Calculated properties

crystal, symmetry, case, theory, remark, surface energy [J/m2]
Bi6Ti4O17, "P1, no. 1", (01-1) face, r2SCAN, -, 0.9
Mg3Ni20B6, "Fm-3m, no. 225", "(100) face, non-spin-polarized", r2SCAN, -, 2.4
Ba5Nb2O9(O2), "Cmcm, no. 63", (021) face, r2SCAN, -, 0.8
RbBa7Sc4Nb4O24, P-43m, (110) surface, r2SCAN, -, 1.4
CsBeVO4, "F-43m, no. 216", (111) face, r2SCAN, -, 0.5
Be3TeSe2, "I-4m2, no. 119", (100) face, r²SCAN+rVV10, -, 0.6
La3Sb2N, Pnma, (013) surface, r²SCAN+rVV10, -, 0.7
LaGaSb2, "C2221, no. 20", (131) face, r²SCAN+rVV10, -, 0.8
Ag16PbMg8Ge7Se32, P-4, (101) surface, r2SCAN, may be polar, 0.4
LuGeSe3, "P21/c, no. 14", (010) face, r²SCAN+rVV10, -, 0.4
Mg14Cd6Zn14SnSe35, "Cm, no. 8", (100) face, r2SCAN, may be polar, 0.6
Mn10Zn2C5, C2/m, (101) surface, r2SCAN, -, 1.7
CrB-type ScSi, Cmcm, (010) surface, r2SCAN, -, 1.2
Na6Th7GeF30, "R-3, no. 148", (01-12) face, r2SCAN, perhaps lowered by a distortion, 0.6
Ti3TaO3N, "Amm2, no. 38", (031) face, r2SCAN, -, 2.1
CaZr2O4, Cmcm, (130) surface, r2SCAN, -, 1.0
Pb3O4, Pbam, (110) surface, r2SCAN, -, 0.2
LiAl5Sb4Te2, C2, (110) surface, r²SCAN+rVV10, -, 0.6
MgGaSbTe, R3m, (11-20) surface, r²SCAN+rVV10, -, 0.6
IrPt3Si2, "P-4m2, no. 115", (101) face, r2SCAN, -, 1.9
CuZr2N2S2, "R3m, no. 160", (10-11) face, r2SCAN, -, 0.9
Mo4Si7, P-4c2, (100) surface, r2SCAN, -, 2.0
Ca2MgMoO6, "P21/c, no. 14", (11-2) face, PBEsol, -, 1.1
Ga3AlSbAs3, P3m1, (10-16) surface, r²SCAN+rVV10, -, 0.8